At the r2SCAN+rVV10 level, a free-standing (001) slab of polar orthorhombic (Pca21) HfO$_2$ with 6 cation layers (polar axis c, with 2 × (O added as a peroxide) on each face per 26 Å² cell, faces named by its polarization as cut) (remark: not checked against measurements; the film left that phase as it relaxed, and what it became depends on the search) shows an excess stress per face along the cell's 5.01 Å edge (positive if tensile) of -3.50 N/m, an excess stress per face perpendicular to the cell's 5.01 Å edge (positive if tensile) of 2.92 N/m and a magnitude of the shear excess stress per face along the cell's 5.01 Å edge of 2.50 N/m.